Computed values

At the r2SCAN+rVV10 with HSE06 band edges level, a GeSe (100)/As₂SO₆ (001) junction shows a valence offset (film less substrate) of 3.00 eV and a conduction offset (film less substrate) of -1.39 eV.
At the r2SCAN+rVV10 level, monolayer WSi2N4 on TaN(110) (remark: the sheet didn't stay whole) shows a unrelaxed work of separation of 1.427 J/m², a spacing of 2.507 Å, a work function of the contact of 4.211 eV and a change of vacuum level on adding the sheet of -0.778 eV.
At the r2SCAN+rVV10 level, Fm-3m ScSb(100) on Pnma TiB(001) shows a work of separation of 2.62 J/m², a shortest distance across of 2.36 Å and a contact potential of 0.48 eV.
According to a dielectric-dependent hybrid+SOC, the junction between SrTiO₃ and BaTiO₃, coherently strained to (001)-oriented KTaO₃ has a hole barrier from the first layer into the second of -0.010 eV, a computed first layer's gap of 3.371 eV and a computed second layer's gap of 3.197 eV. In the lab, the interface of SrTiO3 with BaTiO3 shows a valence band offset of 0 eV (in size).
At the r2SCAN+rVV10 with HSE06 band edges level, Fm-3m ZrB12(100) on Ia-3 Pr2O3(100) (remark: this method failed a lab check: a barrier's change between two metals on one substrate; 4f levels left out) shows an electron barrier of 2.12 eV and a hole barrier of 2.92 eV.
At the r2SCAN+rVV10 level, a Ta₂Te₃ (201̄)/ZrTe₃ (001) stack shows a work of separation of 0.29 J/m², a shortest distance across of 3.57 Å and a contact potential of -0.24 eV.
At the r2SCAN with HSE06 band edges level, Ni5Ga3 on O-terminated diamond(001) (remark: this method failed its lab check) shows an electron barrier of 3.32 eV and a hole barrier of 1.97 eV.
At the r2SCAN+rVV10 with HSE06 band edges level, CuAu(101) on HfSiO4(101) (zircon structure) shows an electron barrier of 4.13 eV.
At the r2SCAN+rVV10 level, a RuAl (110)/Cu₃PSe₄ (010) stack shows a shortest distance across of 2.27 Å and an interface dipole of 0.07 eV.
At the r2SCAN with hybrid band edges level, amorphous Hf0.6Ge0.4O2 on 4H-SiC (remark: a learned potential made the glass; this method failed a lab check: barrier for electrons) shows an electron barrier of 0.646 eV.
At the r2SCAN+rVV10 level, a Sr₃P₂O₈ (0001)/trigonal SiO₂ (101̄0) stack shows a shortest distance across of 1.71 Å.
At the r2SCAN+rVV10 with HSE06 band edges level, a BaTe (100)/HfSe₃ (001) junction shows a valence offset (film less substrate) of 0.95 eV and a conduction offset (film less substrate) of 2.16 eV.
According to r2SCAN+rVV10, a t-ZrO₂ (001)/WSi₂ (001) stack (remark: this method missed its lab check) has a static permittivity of the film's bulk crystal along the normal of 18.1 and an electronic permittivity of the film's bulk crystal along the normal of 4.73.
According to r2SCAN with HSE06 band edges, AlN (101̄0) with a WP₂ overlayer (remark: this method failed its lab check) has an electron barrier of 2.03 eV and a hole barrier of 3.58 eV.
At the r2SCAN+rVV10 level, a NbPd₃ (001)/Mg₂NF (001) stack shows a shortest distance across of 2.14 Å and an interface dipole of 2.55 eV.
According to r2SCAN+rVV10 with dielectric-dependent hybrid r2SCAN band edges, a GaAs (110)/CuInS₂ (110) junction (remark: this method missed its lab check) has a conduction offset (film less substrate) of 0.59 eV.
According to HSE06+SOC, the junction between Si₁₋ₓGeₓ (x = 0.5) and Si₁₋ₓSnₓ (x = 0.0625), coherently strained to (001)-oriented Si₀.₇₅Ge₀.₂₅ has an electron barrier from the first layer into the second of -0.202 eV, a hole barrier from the first layer into the second of 0.267 eV, a computed first layer's gap of 0.902 eV and a computed second layer's gap of 0.967 eV.
At the r2SCAN with HSE06 band edges level, YB2 on GaN(000-1) (remark: this method failed its lab check) shows an electron barrier of -0.49 eV and a hole barrier of 3.64 eV.
At the r2SCAN+rVV10 with HSE06 band edges level, an AgIn₅Se₈ (001)/PrOBr (001) junction (remark: 4f levels left out) shows a valence offset (film less substrate) of 1.53 eV and a conduction offset (film less substrate) of -2.67 eV.
According to r2SCAN+rVV10, P63/mmc Cd(0001) on Fm-3m ZrO2(111) has a shortest distance across of 2.50 Å and an interface dipole of 0.36 eV.
According to r2SCAN+rVV10, a Hf (0001)/ZrGe (110) stack has a work of separation of 3.06 J/m², a shortest distance across of 2.70 Å and a contact potential of 0.92 eV.
At the r2SCAN level, 6H-SiC (0001) with a ZrZn₂ overlayer shows an interface energy of 1.16 J/m².
According to r2SCAN+rVV10, a HoS (100)/LaInO₃ (100) stack has a shortest distance across of 2.13 Å and an interface dipole of -0.32 eV.
According to r2SCAN+rVV10 with HSE06 band edges, a SrO (100)/Ba₂ZrO₄ (001) junction has a valence offset (film less substrate) of 0.08 eV and a conduction offset (film less substrate) of 0.25 eV.
According to r2SCAN, Ge (100) with a ScNiSi overlayer has an interface energy of 0.61 J/m².
At the r2SCAN+rVV10 level, a NdN (100)/Si₃Ge (110) [diamond structure (100)] stack shows a work of separation of 1.50 J/m², a shortest distance across of 1.75 Å and an interface dipole of -2.36 eV.
According to r2SCAN, crystalline HfTaN₂ on top of ZrO₂, with 2 interfacial O atoms per nm² (remark: a learned potential made the glass) has a work function of the parted electrode of 4.798 eV and a unrelaxed work of separation of 4.595 J/m².
According to r2SCAN+rVV10 with HSE06 band edges, a PtS₂ (0001)/TlBiS₂ (0001) junction has a valence offset (film less substrate) of -1.09 eV.
At the r2SCAN with hybrid band edges level, the TiO₁.₂₂N₀.₅₂/GaN interface (remark: a learned potential made the glass; this method failed a lab check: barrier for electrons) shows an electron barrier of 0.039 eV.
According to r2SCAN+rVV10, a Ca₄Sb₂O (001)/ZrSiO₄ (110) stack has a work of separation of 0.54 J/m², a shortest distance across of 2.38 Å and an interface dipole of 0.08 eV.
According to dielectric-dependent PBE0, the B₀.₅Hf₀.₅O₁.₀₇N₀.₄₆/GaN interface (remark: a learned potential made the glass) has a computed insulator gap of 5.347 eV.
According to r2SCAN+rVV10, an Al (100)/monoclinic ZrO₂ (111) stack (remark: this method failed a lab check: work of separation) has a work of separation of 1.05 J/m².